r2SCAN+U gives Sr2FeTcO6 in I4/m a wavelength at the reflectance minimum of 590 nm and a dip reflectance of 12 %.
r2SCAN predicts that Sr$_{2}$Cu$_{3}$GaAl$_{4}$ in P$\bar{4}$m2, no. 115 has a wavelength at the reflectance minimum of 400 nm and a dip reflectance of 44 %.
r2SCAN gives Ti3TaRh4 in Pmma a wavelength at the reflectance minimum of 480 nm and a dip reflectance of 48 %.
r2SCAN+rVV10 predicts that KVS3 in P21/m has a wavelength at the reflectance minimum of 400 nm and a dip reflectance of 21 %.